| compound | space group | method | remark | magnetic moment per atom [μB per atom] | experiment |
|---|---|---|---|---|---|
| Fe5Si3 (iron silicide) | Pbam | r²SCAN | the magnetic order is undecided | 0.0 | Fe5Si3 (D8_8 (Mn5Si3 type), P63/mcm): saturation moment per atom 0.606 μB (0 K) |